{"compound": "unsupported (011) nanosheet comprising 8 cationic layers of m-HfO₂ (P21/c)", "system": "3 HCl adsorbed on each surface per 37 Å² cell", "method": "r2SCAN+rVV10", "remark": "not checked against measurements; some molecules are loosely bound and turn easily; sensitive to the arrangement of H; the k-mesh can miss a band edge", "energy from the valence band maximum to the vacuum level (average of both surfaces) [eV]": 8.30, "electron affinity averaged over both surfaces [eV]": 4.13, "calculated electronic band gap (counting any surface states) [eV]": 4.17}
{"compound": "free-standing (001) slab of tetragonal (P42/nmc) ZrO₂ with 6 cation layers", "system": "indexed to lattice parameters 3.6, 3.6 and 5.2 Å, both faces N-substituted, each with 1 × (2 N for 3 O) per 26 Å² cell", "method": "HSE06 on r2SCAN+rVV10 geometries", "remark": "this method missed its lab check; it may have no barrier to the lower form; only metastable; the k-mesh can miss a band edge", "bulk-referenced ionization potential (average of the two surfaces) [eV]": 6.70}
{"compound": "self-supporting (100)-cut sheet of tetragonal anatase (I41/amd) TiO₂ made up of 12 layers of cations", "system": "zero adsorbate coverage", "method": "r2SCAN+rVV10", "remark": "the same calculation in HSE06 missed its lab check; the k-mesh can miss a band edge", "IE from the bulk valence band edge (higher-E_vac face) [eV]": 7.43, "bulk-referenced IP of the surface with the lower vacuum energy [eV]": 7.40}
{"compound": "unsupported (001) nanosheet comprising 2 cationic layers of m-Hf₀.₅Zr₀.₅O₂ (P21/c)", "system": "Hf/Zr alternating plane by plane, after adsorption of 2 H₂O per side per 27 Å² cell", "method": "one-shot HSE06 on r2SCAN+rVV10 orbitals and geometries", "remark": "not checked against measurements; sensitive to the arrangement of H; the k-mesh can miss a band edge", "depth of the valence band maximum below the higher of the two surface vacuum levels [eV]": 7.35, "ionization energy of the surface with the lower vacuum level [eV]": 7.10, "electron affinity of the surface with the higher vacuum level [eV]": 1.56, "electron affinity (EA) on the lower-vacuum-level side [eV]": 1.32, "calculated electronic band gap (counting any surface states) [eV]": 5.78}